DFT results

Within HSE06 hybrid DFT, BaAgAsO₄ [Cmcm, No. 63] is found to have a calculated minimum direct band gap of 4.007 eV.
CaIn₂SnO₆ [R3, No. 146] (-0.75% (101̄0) biaxial strain) was studied in DFT-LDA, where its E_strain equals 0.999 meV atom⁻¹ and its avg. in-plane stress (+ = tension) equals -1.670 GPa.